Calculated properties

## Hf5Cr in Cmmm
r2SCAN results
density of states within about 0.2 eV of the Fermi energy: 1.092 states/eV per atom

## Au1 Bi1 Cd2 Sn1 in P3m1, No. 156
r2SCAN results
density of states within about 0.2 eV of the Fermi energy: 0.424 states/eV per atom

## Co4 P3 Sr1 in P4/mmm, No. 123, lattice parameters set to SrRh4P3 values
optB86b-vdW results
density of states within about 0.2 eV of the Fermi energy: 0.860 states/eV per atom

## Hf1 Mo1 Pd1 Ti1 in P4mm, No. 99
SCAN results
density of states within about 0.2 eV of the Fermi energy: 0.612 states/eV per atom
⟨v_F⟩: 3.932 10⁵ m/s

## Ta3Fe2Cu in P4/mmm
MS-PBEl results
density of states within about 0.2 eV of the Fermi energy: 0.709 states/eV per atom
DOS spin polarization near E_F: 45.53 %
highest spin moment of any atom: 1.353 μB

## C2 Ga1 In1 Nb4 in P-6m2, No. 187, -2.4% (0001) biaxial strain
optB88-vdW results
density of states within about 0.2 eV of the Fermi energy: 0.443 states/eV per atom

## C1 Mg1 Sn3 in Pm-3m, No. 221
PBEsol results
density of states within about 0.2 eV of the Fermi energy: 0.604 states/eV per atom

## Ga3 Ge1 Rh4 in R3, No. 146, lattice parameters set to Co4Ga3Ge values
PBEsol results
density of states within about 0.2 eV of the Fermi energy: 0.458 states/eV per atom

## Sn2SSe in R3m, on the lattice of Ge2SSe
rVV10 results
density of states within about 0.2 eV of the Fermi energy: 0.210 states/eV per atom
⟨v_F⟩: 5.339 10⁵ m/s
polycrystalline shear modulus in the Voigt-Reuss-Hill approximation: 16.45 GPa
Young's modulus (Voigt–Reuss–Hill average): 44.37 GPa
second-order elastic constant C11: 66.77 GPa
second-order elastic constant C12: 40.04 GPa

## Hf2 Se6 Ta1 in C2/m, No. 12
rVV10 results
density of states within about 0.2 eV of the Fermi energy: 0.342 states/eV per atom

## Ir2 Np1 Si2 in P4/nmm, No. 129, +2.25% axial strain in the [001] direction
r2SCAN results
remark: not the ground state
density of states within about 0.2 eV of the Fermi energy: 0.758 states/eV per atom
DOS spin polarization near E_F: 42.46 %
highest spin moment of any atom: 3.476 μB
E_strain: 5.564 meV per atom
stress along the uniaxial loading direction (positive for tension): 4.636 GPa

## As1 Ni2 Pd1 Te1 in P2_1/m, No. 11
SG4 results
density of states within about 0.2 eV of the Fermi energy: 0.625 states/eV per atom

## Hf3 Ti5 Zn2 in Amm2, No. 38
rMS-RPBEl results
density of states within about 0.2 eV of the Fermi energy: 1.140 states/eV per atom

## ThCr2Si2-type NpCo2Si2
LDA results
remark: not the ground state
density of states within about 0.2 eV of the Fermi energy: 1.946 states/eV per atom
DOS spin polarization near E_F: 67.90 %
highest spin moment of any atom: 3.038 μB

## CrB-type NbB, +3% (010) biaxial strain, out-of-plane dimension fixed
rev-vdW-DF2 results
density of states within about 0.2 eV of the Fermi energy: 0.249 states/eV per atom
⟨v_F⟩: 5.371 10⁵ m/s

## Sc3 Sn1 in Pm-3m, No. 221
GW (G0W0@PBEsol) results
density of states within about 0.2 eV of the Fermi energy: 1.954 states/eV per atom
⟨v_F⟩: 2.229 10⁵ m/s

## Co4 Cu1 Sc5 in P4/mmm, No. 123
SG4 results
density of states within about 0.2 eV of the Fermi energy: 0.524 states/eV per atom

## NiAgPd2In2 in P3m1, +2% biaxial strain in the (11-20) plane, other dimensions held
TM results
density of states within about 0.2 eV of the Fermi energy: 0.469 states/eV per atom

## Cr1 Mo6 V1 in Cmmm, No. 65
HSE06 results
density of states within about 0.2 eV of the Fermi energy: 0.482 states/eV per atom
polycrystalline shear modulus in the Voigt-Reuss-Hill approximation: 122.8 GPa
Young's modulus (Voigt–Reuss–Hill average): 320.9 GPa
ν (Hill average): 0.307
longitudinal wave velocity of the polycrystalline aggregate: 6.758 km s⁻¹
shear sound speed (polycrystalline): 3.569 km s⁻¹

## La2Pt3ZnSb4 in P-4m2
PBEsol results
density of states within about 0.2 eV of the Fermi energy: 0.268 states/eV per atom

## Sc5Pt4Sn in P4/mmm
AM05 results
density of states within about 0.2 eV of the Fermi energy: 0.656 states/eV per atom

## Ag7 Al1 in I4/mmm, No. 139
PBEsol results
density of states within about 0.2 eV of the Fermi energy: 0.277 states/eV per atom

## Nb3Si2 in P4/mbm
rev-vdW-DF2+U results
density of states within about 0.2 eV of the Fermi energy: 0.708 states/eV per atom

## CrNi3S4 in P-43m
PBEsol+SOC results
density of states within about 0.2 eV of the Fermi energy: 1.089 states/eV per atom

## Mo2 Nb4 W3 in P-3m1, No. 164
r2SCAN results
density of states within about 0.2 eV of the Fermi energy: 0.543 states/eV per atom

## Sr3PtAl2InGe2 in Amm2, on the lattice of Sr3PtAl2InSn2
PBEsol results
density of states within about 0.2 eV of the Fermi energy: 0.440 states/eV per atom

## MgCrCl6 in R-3
r2SCAN results
density of states within about 0.2 eV of the Fermi energy: 0.474 states/eV per atom
DOS spin polarization near E_F: 99.24 %
highest spin moment of any atom: 2.363 μB

## Cr1 Nb2 Ru1 in Fm-3m, No. 225
TM results
density of states within about 0.2 eV of the Fermi energy: 0.436 states/eV per atom

## Fe1 La2 Mg1 O6 in C2/m, No. 12, at 2 GPa
PBEsol results
density of states within about 0.2 eV of the Fermi energy: 0.525 states/eV per atom
DOS spin polarization near E_F: -100 %
highest spin moment of any atom: 1.658 μB

## Ag3 Ni5 in Pmm2, No. 25
OFR2 results
density of states within about 0.2 eV of the Fermi energy: 1.081 states/eV per atom
DOS spin polarization near E_F: -62.98 %
highest spin moment of any atom: 0.631 μB

## V6Ga2C in I4/mmm
LDA results
density of states within about 0.2 eV of the Fermi energy: 0.819 states/eV per atom

## Mn1 Ni6 Pd2 in C2/m, No. 12
BEEF-vdW results
density of states within about 0.2 eV of the Fermi energy: 1.209 states/eV per atom
DOS spin polarization near E_F: -62.67 %
highest spin moment of any atom: 3.443 μB